Simulation summary

Within HSE03, β-Ge3N4 (space group P63/m) is found to have a theoretical VBM–CBM gap of 3.07 eV.

Within PBE+D3(BJ), Mo3ReS8 (space group Pmm2) (-1.5% uniaxial strain along [100]) is found to have a theoretical VBM–CBM gap of 0.00 eV.

Within GGA-PBEsol, Li₂SrSnS₄ (space group I-42m) (+2.4% axial strain in the [100] direction) is found to have a theoretical VBM–CBM gap of 2.36 eV. In the lab, unstrained Li2SrSnS4 (tetragonal, I-42m) shows a band gap of 3.1 eV.

MgCdAl4O8 (space group F-43m) was studied in HSE06@PBE, where its theoretical VBM–CBM gap equals 5.29 eV.